dried amorphous SiO2, with strained, exposed Si and 1.4 free OH per nm², HfCl4 adsorbed on a full inhibitor layer of aniline (bound by aniline → C6H6N* + H*; 1.4 per nm²), 1.45 nm² cell | transition-state theory on HSE06-D3(BJ)//r²SCAN+rVV10 (remark: not checked against measurements; one patch of a glass that a learned potential made; the slab has a lower form; with estimated vibrations) | Arrhenius activation energy of molecular desorption (250 °C) 1.32 eV | log10 of the rate constant of molecular desorption in s⁻¹ (150 °C) 2.3 | log10 of the rate constant of molecular desorption in s⁻¹ (250 °C) 5.3 | log10 of the rate constant of molecular desorption in s⁻¹ (350 °C) 7.3
amorphous Si3N4 with 4.3×10¹⁴ cm⁻² NH2 and 4.3×10¹⁴ cm⁻² NH, tetrakis(tert-butoxo)hafnium adsorbed, supercell area of 2.33 nm² | transition-state theory on optB88-vdW//r²SCAN+rVV10 (remark: not checked against measurements; one patch of a glass that a learned potential made; the slab has a lower form) | Arrhenius activation energy of molecular desorption (250 °C) 1.54 eV | log10 of the rate constant of molecular desorption in s⁻¹ (150 °C) 5.6 | log10 of the rate constant of molecular desorption in s⁻¹ (250 °C) 9.2 | log10 of the rate constant of molecular desorption in s⁻¹ (350 °C) 11.6
hydroxylated monoclinic ZrO2(-111) with 4.5 bridging OH nm⁻², tricarbonyl(trimethylenemethane)ruthenium adsorbed, supercell area of 1.33 nm² | transition-state theory on HSE06-D3(BJ)//r²SCAN+rVV10 (remark: not checked against measurements) | Arrhenius activation energy of molecular desorption (250 °C) 0.77 eV | log10 of the rate constant of molecular desorption in s⁻¹ (150 °C) 8.2 | log10 of the rate constant of molecular desorption in s⁻¹ (250 °C) 10.0 | log10 of the rate constant of molecular desorption in s⁻¹ (350 °C) 11.2 | log10 of the rate constant of molecular desorption in s⁻¹ (450 °C) 12.0
bare Mo(110), bis(ethylcyclopentadienyl)ruthenium adsorbed on a full inhibitor layer of trimethoxy(propyl)silane (bound by Si(nPr)(OMe)3 → SiC5H13O2* + CH2O* + ½ H2; 2.0 per nm²), 1.54 nm² cell | transition-state theory on optB88-vdW//r²SCAN+rVV10 (remark: not checked against measurements; with estimated vibrations) | Arrhenius activation energy of molecular desorption (250 °C) 0.86 eV | log10 of the rate constant of molecular desorption in s⁻¹ (150 °C) 7.9 | log10 of the rate constant of molecular desorption in s⁻¹ (250 °C) 9.9 | log10 of the rate constant of molecular desorption in s⁻¹ (350 °C) 11.2
a-TiO2 with a surface OH coverage of 4.1 per nm², MoO2Cl2 adsorbed on a full inhibitor layer of bis(dimethylamino)dimethylsilane (bound by SiMe2(NMe2)2 + H* → SiC4H12N* + C2H7N; 2.0 per nm²), less one molecule per cell,, supercell area of 1.46 nm² | transition-state theory on HSE06-D3(BJ)//r²SCAN+rVV10 (remark: not checked against measurements; one patch of a glass that a learned potential made; with estimated vibrations) | Arrhenius activation energy of molecular desorption (400 °C) 1.18 eV | log10 of the rate constant of molecular desorption in s⁻¹ (250 °C) 5.9 | log10 of the rate constant of molecular desorption in s⁻¹ (400 °C) 8.5 | log10 of the rate constant of molecular desorption in s⁻¹ (550 °C) 10.1
TiN(111), with a full layer of O in the places of the next N, and H on one O in three, butanethiol adsorbed, 0.93 nm² cell | transition-state theory on r²SCAN+rVV10 (remark: not checked against measurements) | Arrhenius activation energy of molecular desorption (250 °C) 0.76 eV | log10 of the prefactor of molecular desorption in s⁻¹ (250 °C) 17.6 | log10 of the rate constant of molecular desorption in s⁻¹ (150 °C) 8.6 | log10 of the rate constant of molecular desorption in s⁻¹ (250 °C) 10.3 | log10 of the rate constant of molecular desorption in s⁻¹ (350 °C) 11.5 | log10 of the rate constant of molecular desorption in s⁻¹ (450 °C) 12.3
clean Cu(111) surface, tricarbonyl(2,3-dimethylbutadiene)ruthenium adsorbed on a full inhibitor layer of 3-hexyne (bound by hexyne → C6H9* + ½ H2; 2.7 per nm²), less one molecule per cell,, supercell area of 1.48 nm² | transition-state theory on r²SCAN+rVV10 (remark: not checked against measurements; with estimated vibrations) | Arrhenius activation energy of molecular desorption (250 °C) 0.77 eV | log10 of the prefactor of molecular desorption in s⁻¹ (250 °C) 18.4 | log10 of the rate constant of molecular desorption in s⁻¹ (150 °C) 9.3 | log10 of the rate constant of molecular desorption in s⁻¹ (250 °C) 11.0 | log10 of the rate constant of molecular desorption in s⁻¹ (350 °C) 12.2
a-Al2O3 with a surface OH coverage of 7.2 per nm², dicarbonyl(cyclopentadienyl)(ethyl)ruthenium adsorbed, supercell area of 1.11 nm² | transition-state theory on HSE06-D3(BJ)//r²SCAN+rVV10 (remark: not checked against measurements; includes a surface proton's move; one patch of a glass that a learned potential made; the slab has a lower form) | Arrhenius activation energy of molecular desorption (250 °C) 0.92 eV | log10 of the rate constant of molecular desorption in s⁻¹ (150 °C) 7.5 | log10 of the rate constant of molecular desorption in s⁻¹ (250 °C) 9.6 | log10 of the rate constant of molecular desorption in s⁻¹ (350 °C) 11.0 | log10 of the rate constant of molecular desorption in s⁻¹ (450 °C) 12.0
clean W(110) surface, (cyclopentadienyl)tris(dimethylamido)hafnium adsorbed on a full inhibitor layer of benzaldehyde (bound by benzaldehyde → C7H5O* + ½ H2; 2.0 per nm²), less one molecule per cell,, supercell area of 1.48 nm² | transition-state theory on rev-vdW-DF2//r²SCAN+rVV10 (remark: not checked against measurements; with estimated vibrations) | Arrhenius activation energy of molecular desorption (250 °C) 2.10 eV | log10 of the rate constant of molecular desorption in s⁻¹ (150 °C) -1.1 | log10 of the rate constant of molecular desorption in s⁻¹ (250 °C) 3.7 | log10 of the rate constant of molecular desorption in s⁻¹ (350 °C) 7.0
amorphous MoO3 with 4.1 × 10¹⁴ OH/cm² (model of Mo native oxide), tetraisopropoxohafnium adsorbed, supercell area of 1.46 nm² | transition-state theory on r²SCAN+rVV10 (remark: not checked against measurements; includes a rearrangement of the surface; one patch of a glass that a learned potential made) | Arrhenius activation energy of molecular desorption (250 °C) 1.89 eV | log10 of the prefactor of molecular desorption in s⁻¹ (250 °C) 21.7 | log10 of the rate constant of molecular desorption in s⁻¹ (150 °C) -0.7 | log10 of the rate constant of molecular desorption in s⁻¹ (250 °C) 3.6 | log10 of the rate constant of molecular desorption in s⁻¹ (350 °C) 6.5 | log10 of the rate constant of molecular desorption in s⁻¹ (450 °C) 8.5
a-HfO2 with a surface OH coverage of 6.7 per nm², HfCl4 adsorbed on a full inhibitor layer of 3-hexyne (bound by hexyne + H* → C6H11*; 2.5 per nm²), supercell area of 1.19 nm² | transition-state theory on r²SCAN+rVV10 (remark: not checked against measurements; one patch of a glass that a learned potential made; with estimated vibrations) | Arrhenius activation energy of molecular desorption (250 °C) 1.52 eV | log10 of the prefactor of molecular desorption in s⁻¹ (250 °C) 17.3 | log10 of the rate constant of molecular desorption in s⁻¹ (150 °C) -0.7 | log10 of the rate constant of molecular desorption in s⁻¹ (250 °C) 2.7 | log10 of the rate constant of molecular desorption in s⁻¹ (350 °C) 5.1
amorphous WO3 with 4.1 OH/nm² (model of the native oxide on W), MoO2Cl2 adsorbed on a full inhibitor layer of butanethiol (bound by BuSH + OH* → C4H9S* + H2O; 4.1 per nm²), less one molecule per cell,, supercell area of 1.46 nm² | transition-state theory on r²SCAN+rVV10 (remark: not checked against measurements; one patch of a glass that a learned potential made; with estimated vibrations) | Arrhenius activation energy of molecular desorption (400 °C) 0.84 eV | log10 of the prefactor of molecular desorption in s⁻¹ (400 °C) 18.0 | log10 of the rate constant of molecular desorption in s⁻¹ (250 °C) 9.9 | log10 of the rate constant of molecular desorption in s⁻¹ (400 °C) 11.7 | log10 of the rate constant of molecular desorption in s⁻¹ (550 °C) 12.8